Calculated properties

We ran SOGGA on Ba2Ca8ZnCd in I4/mmm and found that its mean density of states in a window of roughly ±0.4 eV centred on EF is 1.158 states/eV per atom and its ΔH_mix relative to BaCa4Zn (P4/mmm) and BaCa4Cd (P4/mmm) is 2.341 meV/atom.
When monoclinic Ga5Sc4Si3 in Cm is calculated with PBEsol, the mean density of states in a window of roughly ±0.4 eV centred on EF is 0.560 states/eV per atom and the highest Gamma-point phonon wavenumber of the calculated cell is 326.5 cm-1.